According to r2SCAN+rVV10, the Pt-Cu compound PtCu2 (space group C2/m) has a density of states within about 0.2 eV of the Fermi energy of 0.446 states/eV per atom.

At the DFT (PBEsol) level, the Al-La compound AlLa (space group Pm-3m) shows a density of states within about 0.2 eV of the Fermi energy of 0.442 states/eV per atom, a mean Fermi speed of 4.105 10⁵ m/s, a GH of 32.54 GPa, a Young's modulus E in the Hill approximation of 81.51 GPa, an elastic stiffness c11 of 75.15 GPa and an elastic stiffness c12 of 44.73 GPa.

At the HSE06 hybrid DFT level, Zr2GaN (zirconium gallium nitride) (space group R3m) shows a density of states within about 0.2 eV of the Fermi energy of 0.322 states/eV per atom and a mean Fermi speed of 5.339 10⁵ m/s.

According to HSE06 hybrid DFT, the Sc-Ru-Zn compound Sc3Ru2Zn (space group P4/mmm) has a density of states within about 0.2 eV of the Fermi energy of 0.523 states/eV per atom.

At the r2SCAN meta-GGA level, HfTi2S5Se (space group P3m1) shows a density of states within about 0.2 eV of the Fermi energy of 0.100 states/eV per atom.

According to DFT (PBEsol), the Pt-Rh compound PtRh3 (space group Cmmm) has a density of states within about 0.2 eV of the Fermi energy of 1.495 states/eV per atom, a mean Fermi speed of 4.097 10⁵ m/s, a GH of 152.5 GPa, a Young's modulus E in the Hill approximation of 390.4 GPa, a Poisson's ratio νH in the Hill approximation of 0.280 and a longitudinal acoustic velocity (polycrystalline average) of 5.751 km s⁻¹.

According to DFT-LDA, Ti4C2GeAl (space group P-6m2) has a density of states within about 0.2 eV of the Fermi energy of 0.391 states/eV per atom.

At the DFT-LDA level, Sc3Ni2Zn (space group P4/mmm) (remark: doubtful) shows a density of states within about 0.2 eV of the Fermi energy of 0.690 states/eV per atom.

According to DFT-LDA, the Ag-Cu-Al compound Ag2Cu3Al3 (space group R32) (on the lattice of Ag2Zn3Al3) has a density of states within about 0.2 eV of the Fermi energy of 0.307 states/eV per atom.

At the r2SCAN meta-GGA level, WMoSi2 (space group Imm2) shows a density of states within about 0.2 eV of the Fermi energy of 0.344 states/eV per atom, a mean Fermi speed of 4.687 10⁵ m/s, a polarization-averaged intraband plasma energy of 3.842 eV and a bulk resistivity × MFP, directional mean of 17.05 10⁻¹⁶ Ω m².

According to HSE06 hybrid DFT, the Ru-Co compound Ru7Co (space group Fm-3m) has a density of states within about 0.2 eV of the Fermi energy of 0.785 states/eV per atom, a GH of 225.6 GPa, a Young's modulus E in the Hill approximation of 555.8 GPa, an elastic stiffness c11 of 574.5 GPa, an elastic stiffness c12 of 231.2 GPa and an elastic stiffness c44 of 270.8 GPa.

According to AM05, the Ni-Au-Ag compound NiAuAg2 (space group R3m) has a density of states within about 0.2 eV of the Fermi energy of 0.689 states/eV per atom, a mean Fermi speed of 4.584 10⁵ m/s, a spin polarization near EF of -39.16 % and a highest spin moment of any atom of 0.336 Bohr magnetons.